First-principles data

formula & space group & case & method & result \\
\hline
FePd6Zn5 & C2/m & - & PET-OMat-S (machine-learned potential) & compression modulus 142 GPa \\
Sc3ZnAl3Si2 & P-62m, No. 189 & (10-10) surface plane, 5.8 Å thick & HISS & work function Φ 3.18 eV \\